DFT results

Q: What does r²SCAN give for Li4UO5 (I4/m)?
A: The shear modulus G is 55 GPa and the E-modulus is 137 GPa.

Task: estimate the r²SCAN result for KHo2CuO4 (P-3m1).
Answer: shear modulus G 43 GPa and E-modulus 114 GPa

Task: estimate the r2SCAN+rVV10 result for Ag2Hg2CdTe4 (I-42m).
Answer: shear modulus G 9 GPa and E-modulus 24 GPa

Q: What does r2SCAN+rVV10 give for TiWO4 (P21/c)?
A: The shear modulus G is 108 GPa and the E-modulus is 278 GPa.

Q: What does r²SCAN give for Co5Pt4 (Fm-3m)?
A: The shear modulus G is 83 GPa and the E-modulus is 221 GPa.

Q: What does r²SCAN give for TlBaAlTa2Si2O12 (P212121)?
A: The shear modulus G is 50 GPa and the E-modulus is 126 GPa.

Task: estimate the r²SCAN result for NiSn3 (P63/m).
Answer: shear modulus G 34 GPa and E-modulus 87 GPa

Task: estimate the r²SCAN result for Pd2AuBe3 (P-3m1).
Answer: shear modulus G 49 GPa and E-modulus 135 GPa

Q: What does r2SCAN+rVV10 give for Lu2ZnS4 (Fd-3m)?
A: The shear modulus G is 35 GPa and the E-modulus is 91 GPa.

Task: estimate the GGA-PBEsol result for CuZnSe2 (R3m).
Answer: shear modulus G 20 GPa and E-modulus 54 GPa

Q: What does r²SCAN give for CaSb2O4 (C2/m)?
A: The shear modulus G is 16 GPa and the E-modulus is 39 GPa.

Task: estimate the r2SCAN+rVV10 result for Hf2BeGeTe (P-6m2).
Answer: shear modulus G 88 GPa and E-modulus 215 GPa

Task: estimate the r²SCAN result for 6H-BaRuO3 (P63/mmc).
Answer: shear modulus G 62 GPa and E-modulus 163 GPa

Q: What does r²SCAN give for Mg4ZnTi15N20 (P4/m)?
A: The shear modulus G is 201 GPa and the E-modulus is 483 GPa.

Q: What does r2SCAN+rVV10 give for AlSbAs2 (Pnma)?
A: The shear modulus G is 34 GPa and the E-modulus is 81 GPa.

In the lab, NaI (Fm-3m) shows a shear modulus of 8.4 GPa and a Young's modulus of 22 GPa.
Task: estimate the r²SCAN result for NaI (P63/mmc).
Answer: shear modulus G 10 GPa and E-modulus 24 GPa

Task: estimate the r2SCAN+U result for TlBiCu4W2O12 (P212121).
Answer: shear modulus G 33 GPa and E-modulus 80 GPa

Task: estimate the r2SCAN+rVV10 result for SrAs (P-62m).
Answer: shear modulus G 27 GPa and E-modulus 68 GPa

Q: What does r²SCAN give for Au4CdP12 (P21/c)?
A: The shear modulus G is 37 GPa and the E-modulus is 96 GPa.

Q: What does r²SCAN give for Ti3Be2C4 (R-3m)?
A: The shear modulus G is 212 GPa and the E-modulus is 496 GPa.

Q: What does r2SCAN+U give for Li2MnF4 (Pmmn)?
A: The shear modulus G is 14 GPa and the E-modulus is 37 GPa.

Q: What does r2SCAN+rVV10 give for K2MgTe2 (Ibam)?
A: The shear modulus G is 8 GPa and the E-modulus is 20 GPa.

Task: estimate the r²SCAN result for SnGeSe2 (R3m).
Answer: shear modulus G 13 GPa and E-modulus 33 GPa

Q: What does r²SCAN give for AlReO4 (C2/m)?
A: The shear modulus G is 146 GPa and the E-modulus is 370 GPa.